First-principles data

gaseous La(OH)3⁻ (doublet, anion of: trihydroxolanthanum) was studied in ωB97X-D3(BJ), where its distance between the central La atom and a coordinating O atom equals 2.225 Å and its angle between two La–O bonds equals 110 degrees.
gaseous LaO⁺ (singlet, cation of: lanthanum monoxide) was studied in ωB97X-D3(BJ), where its d(La–O) equals 1.856 Å.
gaseous La(OAc)3 was studied in PBE0-D3(BJ), where its R(La-O), central atom-ligand equals 2.435 Å, its intrinsic atomic orbital partial charge on the central lanthanum equals 1.50 e and its net atomic charge of the central lanthanum atom by Bader partitioning equals 2.29 e.
Within ωB97X-D3(BJ), gaseous La(OH)⁻ (doublet, anion of: hydroxolanthanum) is found to have a d(La–O) of 2.180 Å.